Relaxed structures from a DFT study of C on Ge's site next to P on Ge's site in Ge (Fd-3m)

They can include metastable forms and reference structures, such as a clean host or a free molecule. Learned potentials proposed many of the starting structures, and made any amorphous part.

A periodic cell (CGe214P, charge -1), relaxed in HSE06:
216
Lattice="-16.9712 0.0001 0 -0.0001 16.9732 0 0 0 -16.9735" pbc="T T T"
Ge -4.836 12.03 -16.396
Ge -2.128 14.737 -16.396
Ge -16.27 0.698 -16.272
Ge -10.611 0.688 -16.276
Ge -4.946 0.693 -16.28
Ge -13.425 3.517 -16.266
Ge -7.759 3.54 -16.276
Ge -2.12 3.532 -16.27
Ge -10.587 6.355 -16.266
Ge -4.912 6.404 -16.277
Ge -7.77 9.199 -16.272
Ge -1.973 9.2 -16.272
Ge -16.27 11.875 -16.272
Ge -10.603 12.021 -16.27
Ge -13.475 14.814 -16.277
Ge -7.764 14.848 -16.28
Ge -16.242 6.331 -16.244
Ge -13.402 9.172 -16.244
Ge -12.013 2.104 -14.85
Ge -6.35 2.115 -14.861
Ge -0.708 2.112 -14.856
Ge -9.175 4.942 -14.85
Ge -3.527 4.958 -14.859
Ge -6.352 7.786 -14.858
Ge -9.183 10.609 -14.856
Ge -3.479 10.608 -14.914
Ge -12.029 13.428 -14.859
Ge -6.29 13.42 -14.93
Ge -0.706 13.381 -14.914
Ge -3.518 16.192 -14.93
Ge -14.856 16.254 -14.858
Ge -9.186 16.252 -14.861
Ge -14.833 4.92 -14.835
Ge -0.663 7.749 -14.821
Ge -11.99 7.763 -14.835
Ge -14.819 10.564 -14.821
Ge -7.777 0.706 -13.45
Ge -2.127 0.665 -13.482
Ge -4.912 9.204 -13.476
Ge -7.736 12.029 -13.482
Ge -2.116 12.017 -13.45
Ge -16.274 14.814 -13.477
Ge -4.94 14.842 -13.464
Ge -13.436 0.692 -13.438
Ge -16.264 3.517 -13.427
Ge -10.601 3.53 -13.439
Ge -4.942 3.538 -13.447
Ge -13.426 6.355 -13.428
Ge -7.763 6.366 -13.438
Ge -2.112 6.357 -13.429
Ge -16.242 9.172 -13.403
Ge -10.587 9.194 -13.427
Ge -13.427 12.014 -13.429
Ge -10.609 14.844 -13.447
Ge -14.848 2.104 -12.015
Ge -9.188 2.117 -12.024
Ge -3.527 2.107 -12.048
Ge -12.013 4.943 -12.015
Ge -6.352 4.95 -12.022
Ge -0.7 4.943 -12.015
Ge -14.833 7.763 -11.992
Ge -9.175 7.778 -12.015
Ge -3.527 7.786 -12.03
Ge -12.014 10.601 -12.015
Ge -6.34 10.611 -12.049
Ge -0.704 10.606 -12.024
Ge -14.857 13.428 -12.03
Ge -9.178 13.428 -12.048
Ge -3.531 13.433 -12.035
Ge -0.709 16.242 -12.049
Ge -12.02 16.254 -12.022
Ge -6.359 16.261 -12.045
Ge -16.274 0.688 -10.612
Ge -10.609 0.705 -10.611
Ge -4.951 0.71 -10.626
Ge -13.437 3.53 -10.602
Ge -7.776 3.538 -10.611
Ge -2.124 3.537 -10.609
Ge -16.264 6.355 -10.589
Ge -10.601 6.366 -10.602
Ge -4.942 6.374 -10.61
Ge -13.425 9.194 -10.589
Ge -7.759 9.204 -10.612
Ge -2.12 9.198 -10.604
Ge -16.268 12.021 -10.604
Ge -10.607 12.026 -10.609
Ge -4.945 12.024 -10.614
Ge -13.445 14.844 -10.61
Ge -2.123 14.847 -10.614
Ge -7.781 14.853 -10.626
Ge -12.022 2.117 -9.189
Ge -6.361 2.126 -9.198
Ge -0.71 2.124 -9.196
Ge -14.848 4.943 -9.176
Ge -9.188 4.952 -9.189
Ge -3.527 4.975 -9.179
Ge -12.013 7.778 -9.176
Ge -6.35 7.788 -9.188
Ge -0.708 7.784 -9.185
Ge -14.854 10.609 -9.185
Ge -9.195 10.611 -9.196
Ge -3.533 10.616 -9.188
Ge -12.046 13.428 -9.179
Ge -6.371 13.441 -9.208
Ge -0.714 13.435 -9.189
Ge -14.858 16.252 -9.188
Ge -9.197 16.263 -9.198
Ge -3.54 16.273 -9.208
Ge -13.448 0.706 -7.778
Ge -7.784 0.713 -7.785
Ge -2.13 0.716 -7.789
Ge -16.274 3.54 -7.76
Ge -10.609 3.539 -7.777
Ge -4.951 3.554 -7.782
Ge -13.437 6.366 -7.764
Ge -7.777 6.378 -7.778
Ge -16.27 9.2 -7.771
Ge -10.611 9.204 -7.76
Ge -4.946 9.207 -7.765
Ge -7.787 12.032 -7.789
Ge -2.132 12.033 -7.764
Ge -16.277 14.848 -7.765
Ge -10.624 14.853 -7.782
Ge -4.96 14.862 -7.799
Ge -2.128 6.41 -7.737
Ge -13.48 12.029 -7.737
Ge -14.858 2.115 -6.351
Ge -9.197 2.126 -6.362
Ge -3.54 2.136 -6.372
Ge -12.02 4.95 -6.353
Ge -6.359 4.973 -6.36
Ge -14.856 7.786 -6.353
Ge -9.186 7.788 -6.351
Ge -6.372 10.627 -6.373
Ge -0.71 10.611 -6.353
Ge -9.207 13.441 -6.372
Ge -3.56 13.462 -6.369
Ge -12.043 16.261 -6.36
Ge -6.371 16.273 -6.372
Ge -0.726 16.274 -6.373
Ge -0.709 4.977 -6.341
Ge -3.518 7.858 -6.291
Ge -12.047 10.611 -6.341
Ge -14.928 13.42 -6.291
Ge -10.624 0.71 -4.952
Ge -4.96 0.726 -4.961
Ge -7.781 3.554 -4.952
Ge -4.957 12.034 -4.958
Ge -7.798 14.862 -4.961
Ge -2.132 14.859 -4.958
Ge -16.277 0.693 -4.947
Ge -13.445 3.538 -4.943
Ge -2.122 3.542 -4.946
Ge -16.274 6.404 -4.913
Ge -10.609 6.374 -4.943
Ge -4.94 6.391 -4.941
Ge -13.475 9.204 -4.913
Ge -7.764 9.207 -4.947
Ge -10.613 12.024 -4.946
Ge -13.462 14.842 -4.941
Ge -2.128 9.323 -4.836
Ge -16.394 12.03 -4.836
Ge -6.368 13.462 -3.561
Ge -3.56 16.27 -3.561
Ge -12.046 2.107 -3.527
Ge -6.371 2.136 -3.54
Ge -0.714 2.116 -3.534
Ge -14.857 4.958 -3.527
Ge -9.178 4.975 -3.527
Ge -3.531 4.963 -3.532
Ge -12.029 7.786 -3.527
Ge -0.706 7.842 -3.48
Ge -6.29 7.858 -3.519
Ge -14.912 10.608 -3.48
Ge -9.187 10.616 -3.534
Ge -12.033 13.433 -3.532
Ge -14.928 16.192 -3.519
Ge -9.207 16.273 -3.54
Ge -3.406 10.947 -3.407
Ge -1.046 13.308 -3.407
C -2.551 12.452 -2.551
Ge -13.48 0.665 -2.128
Ge -7.787 0.716 -2.131
Ge -2.132 0.691 -2.132
Ge -16.268 3.532 -2.12
Ge -10.607 3.537 -2.124
Ge -4.945 3.542 -2.123
Ge -13.427 6.357 -2.113
Ge -7.736 6.41 -2.128
Ge -2.116 6.378 -2.116
Ge -10.603 9.198 -2.12
Ge -4.836 9.324 -2.129
Ge -13.448 12.017 -2.116
Ge -7.763 12.034 -2.132
Ge -16.394 14.737 -2.129
Ge -10.613 14.847 -2.123
Ge -4.957 14.859 -2.133
Ge -16.27 9.2 -1.974
Ge -3.406 13.308 -1.046
Ge -14.854 2.112 -0.708
Ge -9.195 2.124 -0.71
Ge -3.533 2.116 -0.715
Ge -12.014 4.943 -0.7
Ge -6.34 4.977 -0.709
Ge -0.704 4.952 -0.705
Ge -14.819 7.749 -0.663
Ge -9.183 7.784 -0.708
Ge -3.479 7.842 -0.707
Ge -12.022 10.606 -0.705
Ge -6.353 10.611 -0.71
P -0.701 10.602 -0.701
Ge -14.912 13.381 -0.707
Ge -9.187 13.435 -0.714
Ge -12.047 16.242 -0.71
Ge -6.372 16.274 -0.726
Ge -0.71 16.254 -0.71

A periodic cell (CGe214P, charge +1), relaxed in HSE06:
216
Lattice="-16.9712 0.0001 0 -0.0001 16.9732 0 0 0 -16.9735" pbc="T T T"
P -1.899 15.074 -16.489
Ge -16.488 0.484 -16.441
Ge -10.611 0.705 -16.27
Ge -4.939 0.707 -16.289
Ge -13.497 3.474 -16.27
Ge -7.768 3.525 -16.27
Ge -2.125 3.537 -16.263
Ge -16.266 6.362 -16.27
Ge -10.621 6.351 -16.271
Ge -4.947 6.363 -16.268
Ge -13.447 9.204 -16.27
Ge -7.756 9.216 -16.27
Ge -2.118 9.192 -16.27
Ge -16.264 12.034 -16.289
Ge -10.609 12.026 -16.268
Ge -4.887 12.086 -16.252
Ge -13.435 14.848 -16.263
Ge -7.781 14.855 -16.27
Ge -0.703 13.538 -14.953
Ge -3.434 16.27 -14.953
Ge -12.03 2.117 -14.859
Ge -0.712 2.061 -14.924
Ge -14.854 4.942 -14.859
Ge -9.19 4.945 -14.857
Ge -3.537 4.953 -14.851
Ge -12.027 7.782 -14.857
Ge -6.361 7.781 -14.857
Ge -0.706 7.777 -14.855
Ge -9.191 10.611 -14.857
Ge -3.528 10.61 -14.859
Ge -12.019 13.436 -14.851
Ge -6.363 13.444 -14.859
Ge -14.91 16.261 -14.924
Ge -9.195 16.267 -14.855
Ge -6.353 2.111 -14.846
Ge -14.86 10.62 -14.846
Ge -13.479 0.709 -13.484
Ge -16.262 3.492 -13.484
Ge -2.135 12.086 -13.501
Ge -4.887 14.838 -13.501
Ge -7.777 0.705 -13.442
Ge -2.099 0.707 -13.449
Ge -10.611 3.533 -13.443
Ge -4.949 3.538 -13.438
Ge -13.438 6.361 -13.443
Ge -7.779 6.366 -13.441
Ge -2.119 6.363 -13.44
Ge -16.266 9.195 -13.442
Ge -10.606 9.193 -13.441
Ge -4.948 9.197 -13.439
Ge -13.434 12.023 -13.438
Ge -7.776 12.024 -13.439
Ge -16.264 14.874 -13.449
Ge -10.609 14.854 -13.44
Ge -0.706 4.922 -12.053
Ge -0.701 10.651 -12.065
Ge -12.05 16.267 -12.053
Ge -6.322 16.272 -12.065
Ge -14.853 2.118 -12.032
Ge -9.194 2.119 -12.025
Ge -3.542 2.111 -12.034
Ge -12.022 4.95 -12.025
Ge -6.365 4.951 -12.022
Ge -14.853 7.778 -12.025
Ge -9.193 7.779 -12.024
Ge -3.531 7.781 -12.026
Ge -12.021 10.608 -12.022
Ge -6.363 10.609 -12.024
Ge -14.86 13.431 -12.034
Ge -9.191 13.442 -12.026
Ge -3.528 13.444 -12.024
Ge -0.705 16.269 -12.019
Ge -16.261 0.71 -10.607
Ge -10.621 0.703 -10.622
Ge -4.945 0.705 -10.61
Ge -13.438 3.533 -10.612
Ge -7.78 3.535 -10.607
Ge -2.118 3.525 -10.619
Ge -16.269 6.352 -10.622
Ge -10.607 6.365 -10.609
Ge -4.947 6.366 -10.608
Ge -13.437 9.193 -10.607
Ge -7.779 9.194 -10.608
Ge -2.118 9.216 -10.631
Ge -16.266 12.027 -10.61
Ge -10.606 12.026 -10.608
Ge -4.948 12.024 -10.611
Ge -13.447 14.855 -10.619
Ge -7.756 14.855 -10.631
Ge -2.118 14.855 -10.606
Ge -12.023 2.118 -9.194
Ge -6.363 2.119 -9.192
Ge -0.707 2.119 -9.193
Ge -14.853 4.949 -9.194
Ge -3.531 4.945 -9.197
Ge -9.193 4.95 -9.194
Ge -12.022 7.779 -9.194
Ge -6.363 7.779 -9.194
Ge -0.707 7.783 -9.198
Ge -14.853 10.61 -9.192
Ge -9.193 10.61 -9.194
Ge -3.531 10.611 -9.196
Ge -12.027 13.442 -9.197
Ge -6.361 13.442 -9.196
Ge -0.706 13.44 -9.192
Ge -14.852 16.266 -9.193
Ge -9.189 16.266 -9.198
Ge -3.533 16.267 -9.192
Ge -13.439 0.705 -7.775
Ge -7.765 0.703 -7.766
Ge -2.118 0.705 -7.776
Ge -16.266 3.533 -7.775
Ge -10.607 3.534 -7.78
Ge -4.945 3.533 -7.775
Ge -13.438 6.366 -7.78
Ge -7.778 6.365 -7.779
Ge -2.117 6.351 -7.765
Ge -16.269 9.207 -7.766
Ge -10.607 9.195 -7.779
Ge -4.947 9.193 -7.781
Ge -13.439 12.028 -7.775
Ge -7.779 12.026 -7.781
Ge -2.119 12.026 -7.778
Ge -16.266 14.855 -7.776
Ge -10.622 14.857 -7.765
Ge -4.947 14.854 -7.778
Ge -14.851 2.121 -6.361
Ge -9.193 2.118 -6.363
Ge -3.528 2.117 -6.357
Ge -12.021 4.951 -6.365
Ge -6.363 4.95 -6.365
Ge -14.853 7.78 -6.363
Ge -9.193 7.779 -6.365
Ge -3.531 7.782 -6.36
Ge -12.022 10.61 -6.365
Ge -6.365 10.608 -6.366
Ge -14.854 13.445 -6.357
Ge -9.19 13.442 -6.36
Ge -3.537 13.436 -6.367
Ge -0.707 16.266 -6.358
Ge -0.708 4.915 -6.33
Ge -0.706 10.638 -6.336
Ge -12.057 16.265 -6.33
Ge -6.335 16.267 -6.336
Ge -13.435 3.536 -4.951
Ge -4.949 12.023 -4.953
Ge -2.125 14.848 -4.951
Ge -16.265 0.707 -4.943
Ge -10.611 0.705 -4.947
Ge -4.903 0.709 -4.907
Ge -7.775 3.533 -4.948
Ge -2.118 3.474 -4.889
Ge -16.266 6.361 -4.947
Ge -10.607 6.365 -4.949
Ge -4.945 6.361 -4.948
Ge -13.438 9.198 -4.948
Ge -7.78 9.193 -4.949
Ge -2.118 9.204 -4.94
Ge -10.611 12.028 -4.948
Ge -16.262 12.07 -4.907
Ge -13.497 14.855 -4.889
Ge -7.768 14.855 -4.94
Ge -12.025 2.121 -3.535
Ge -6.355 2.118 -3.533
Ge -14.851 4.947 -3.535
Ge -9.193 4.948 -3.533
Ge -3.528 4.942 -3.532
Ge -12.023 7.78 -3.533
Ge -6.363 7.778 -3.534
Ge -0.707 7.778 -3.534
Ge -14.853 10.617 -3.533
Ge -9.195 10.61 -3.534
Ge -3.542 10.62 -3.526
Ge -12.03 13.445 -3.532
Ge -6.353 13.431 -3.526
Ge -0.712 13.51 -3.476
Ge -9.194 16.266 -3.534
Ge -3.463 16.261 -3.476
Ge -0.695 2.029 -3.444
Ge -14.942 16.279 -3.444
Ge -13.443 0.707 -2.121
Ge -7.78 0.71 -2.125
Ge -16.265 3.529 -2.121
Ge -10.611 3.533 -2.12
Ge -4.903 3.492 -2.123
Ge -13.439 6.361 -2.12
Ge -7.765 6.351 -2.117
Ge -2.118 6.361 -2.12
Ge -16.261 9.192 -2.125
Ge -10.621 9.207 -2.117
Ge -4.945 9.195 -2.119
Ge -7.777 12.027 -2.119
Ge -2.099 12.034 -2.121
Ge -13.48 12.07 -2.123
Ge -10.611 14.855 -2.12
Ge -4.939 14.874 -2.121
Ge -1.947 0.484 -1.898
Ge -16.488 15.027 -1.898
Ge -14.942 2.029 -0.72
Ge -9.194 2.12 -0.707
Ge -3.463 2.061 -0.702
Ge -12.057 4.915 -0.706
Ge -6.335 4.922 -0.708
Ge -0.707 4.944 -0.707
Ge -14.852 7.778 -0.707
Ge -9.189 7.783 -0.707
Ge -3.533 7.777 -0.708
Ge -12.05 10.638 -0.708
Ge -0.705 10.604 -0.71
Ge -6.322 10.651 -0.713
Ge -9.195 13.44 -0.708
Ge -14.91 13.51 -0.702
Ge -3.434 13.538 -0.711
Ge -12.028 16.266 -0.707
Ge -6.368 16.269 -0.71
C -0.781 16.192 -0.633

A periodic cell (CGe214P, charge +1), relaxed in HSE06:
216
Lattice="-16.9712 0.0001 0 -0.0001 16.9732 0 0 0 -16.9735" pbc="T T T"
Ge -2.128 9.297 -16.37
Ge -16.367 12.03 -16.37
Ge -16.265 0.712 -16.267
Ge -10.612 0.704 -16.273
Ge -4.948 0.701 -16.276
Ge -13.44 3.54 -16.273
Ge -7.775 3.541 -16.273
Ge -2.125 3.536 -16.271
Ge -16.273 6.369 -16.275
Ge -10.611 6.37 -16.273
Ge -4.942 6.378 -16.262
Ge -13.439 9.203 -16.275
Ge -7.783 9.195 -16.267
Ge -10.607 12.026 -16.271
Ge -4.892 12.02 -16.341
Ge -13.449 14.843 -16.262
Ge -7.772 14.849 -16.276
Ge -2.119 14.793 -16.341
Ge -12.023 2.125 -14.857
Ge -6.363 2.12 -14.859
Ge -0.711 2.122 -14.857
Ge -14.853 4.956 -14.856
Ge -9.196 4.952 -14.857
Ge -3.535 4.954 -14.858
Ge -12.026 7.783 -14.856
Ge -6.368 7.782 -14.855
Ge -0.696 7.845 -14.917
Ge -14.915 10.597 -14.917
Ge -9.193 10.612 -14.857
Ge -3.538 10.633 -14.865
Ge -12.024 13.437 -14.858
Ge -6.322 13.441 -14.901
Ge -0.732 13.439 -14.865
Ge -3.539 16.224 -14.901
Ge -14.853 16.27 -14.855
Ge -9.191 16.265 -14.859
Ge -2.124 0.681 -13.469
Ge -2.129 6.409 -13.481
Ge -4.942 9.19 -13.451
Ge -13.48 12.031 -13.481
Ge -7.752 12.026 -13.469
Ge -16.26 14.843 -13.451
Ge -13.437 0.71 -13.439
Ge -7.78 0.709 -13.441
Ge -16.271 3.54 -13.442
Ge -10.609 3.538 -13.441
Ge -4.949 3.536 -13.441
Ge -13.438 6.368 -13.44
Ge -7.781 6.366 -13.439
Ge -16.273 9.203 -13.441
Ge -10.611 9.201 -13.442
Ge -2.126 12.027 -13.435
Ge -10.607 14.851 -13.441
Ge -4.949 14.85 -13.449
Ge -14.855 2.125 -12.025
Ge -9.194 2.123 -12.026
Ge -3.533 2.11 -12.038
Ge -12.023 4.953 -12.025
Ge -6.365 4.952 -12.024
Ge -0.713 4.975 -12.047
Ge -14.853 7.783 -12.028
Ge -9.196 7.785 -12.025
Ge -3.535 7.786 -12.026
Ge -12.046 10.614 -12.047
Ge -6.355 10.614 -12.035
Ge -0.713 10.614 -12.023
Ge -14.856 13.437 -12.026
Ge -9.181 13.435 -12.038
Ge -3.541 13.442 -12.023
Ge -12.022 16.266 -12.024
Ge -6.364 16.265 -12.029
Ge -0.713 16.257 -12.035
Ge -16.271 0.704 -10.614
Ge -10.609 0.709 -10.61
Ge -4.948 0.707 -10.611
Ge -13.439 3.538 -10.61
Ge -7.78 3.538 -10.61
Ge -2.124 3.542 -10.614
Ge -16.271 6.37 -10.613
Ge -10.609 6.368 -10.61
Ge -4.949 6.369 -10.609
Ge -13.44 9.201 -10.613
Ge -7.775 9.201 -10.614
Ge -2.125 9.199 -10.608
Ge -16.269 12.026 -10.608
Ge -10.613 12.025 -10.614
Ge -4.95 12.025 -10.609
Ge -13.439 14.851 -10.609
Ge -7.778 14.85 -10.611
Ge -2.124 14.851 -10.609
Ge -12.024 2.123 -9.196
Ge -6.364 2.124 -9.197
Ge -0.714 2.109 -9.182
Ge -14.855 4.952 -9.197
Ge -9.194 4.953 -9.196
Ge -3.533 4.966 -9.183
Ge -12.023 7.785 -9.197
Ge -6.363 7.787 -9.192
Ge -0.711 7.784 -9.194
Ge -14.855 10.612 -9.194
Ge -9.18 10.615 -9.182
Ge -3.536 10.614 -9.193
Ge -12.037 13.435 -9.183
Ge -6.363 13.437 -9.192
Ge -0.713 13.437 -9.193
Ge -14.857 16.265 -9.192
Ge -9.195 16.266 -9.197
Ge -3.536 16.265 -9.192
Ge -13.439 0.709 -7.781
Ge -7.781 0.709 -7.782
Ge -16.271 3.541 -7.776
Ge -10.609 3.538 -7.781
Ge -4.948 3.538 -7.78
Ge -13.437 6.366 -7.782
Ge -7.78 6.369 -7.781
Ge -2.124 6.397 -7.753
Ge -16.265 9.195 -7.784
Ge -10.612 9.201 -7.776
Ge -4.948 9.204 -7.773
Ge -13.467 12.026 -7.753
Ge -2.124 12.025 -7.775
Ge -16.274 14.85 -7.773
Ge -10.609 14.85 -7.78
Ge -4.951 14.853 -7.778
Ge -2.122 0.674 -7.746
Ge -7.745 12.024 -7.746
Ge -14.857 2.12 -6.364
Ge -9.195 2.124 -6.365
Ge -3.536 2.119 -6.364
Ge -12.022 4.952 -6.366
Ge -6.364 4.956 -6.365
Ge -0.713 4.963 -6.356
Ge -14.852 7.782 -6.369
Ge -9.191 7.787 -6.364
Ge -12.034 10.614 -6.356
Ge -0.706 10.607 -6.368
Ge -9.19 13.437 -6.364
Ge -3.537 13.439 -6.36
Ge -12.027 16.265 -6.365
Ge -6.366 16.268 -6.367
Ge -3.539 7.828 -6.323
Ge -6.304 10.614 -6.305
Ge -14.899 13.441 -6.323
Ge -0.713 16.206 -6.305
Ge -4.951 0.706 -4.952
Ge -13.439 3.536 -4.95
Ge -2.123 3.537 -4.951
Ge -10.607 6.369 -4.95
Ge -10.608 12.025 -4.951
Ge -7.777 14.853 -4.952
Ge -16.274 0.701 -4.948
Ge -10.609 0.707 -4.949
Ge -7.778 3.538 -4.949
Ge -16.26 6.378 -4.942
Ge -4.949 6.376 -4.949
Ge -13.449 9.19 -4.942
Ge -7.772 9.204 -4.948
Ge -2.119 9.268 -4.892
Ge -16.339 12.02 -4.892
Ge -4.859 12.037 -4.86
Ge -2.136 14.761 -4.86
Ge -13.447 14.85 -4.949
Ge -12.036 2.11 -3.534
Ge -6.363 2.119 -3.536
Ge -0.713 2.12 -3.536
Ge -14.856 4.954 -3.536
Ge -9.181 4.966 -3.534
Ge -3.541 4.951 -3.541
Ge -12.024 7.786 -3.536
Ge -6.322 7.828 -3.54
Ge -0.732 7.792 -3.538
Ge -14.863 10.633 -3.538
Ge -9.191 10.614 -3.536
Ge -12.022 13.442 -3.541
Ge -6.359 13.439 -3.538
Ge -14.899 16.224 -3.54
Ge -9.191 16.265 -3.536
Ge -3.537 16.261 -3.538
Ge -3.314 10.785 -3.314
Ge -0.884 13.215 -3.314
Ge -13.467 0.681 -2.125
Ge -7.745 0.674 -2.123
Ge -2.123 0.702 -2.124
Ge -16.269 3.536 -2.125
Ge -10.613 3.542 -2.124
Ge -4.95 3.537 -2.124
Ge -13.48 6.409 -2.13
Ge -7.752 6.397 -2.125
Ge -2.126 6.363 -2.126
Ge -10.607 9.199 -2.125
Ge -16.367 9.297 -2.129
Ge -4.892 9.268 -2.119
Ge -13.433 12.027 -2.126
Ge -7.774 12.025 -2.124
Ge -16.339 14.793 -2.119
Ge -4.859 14.761 -2.136
Ge -10.608 14.852 -2.124
C -2.049 11.95 -2.049
P -0.931 10.833 -0.931
Ge -3.314 13.215 -0.884
Ge -14.855 2.122 -0.711
Ge -9.18 2.109 -0.714
Ge -3.536 2.12 -0.713
Ge -12.046 4.975 -0.713
Ge -6.355 4.963 -0.713
Ge -0.713 4.95 -0.713
Ge -14.915 7.845 -0.696
Ge -9.193 7.784 -0.711
Ge -3.538 7.792 -0.732
Ge -12.021 10.614 -0.713
Ge -6.367 10.607 -0.706
Ge -14.863 13.439 -0.732
Ge -9.191 13.437 -0.713
Ge -6.304 16.206 -0.713
Ge -12.034 16.257 -0.713
Ge -0.706 16.269 -0.706
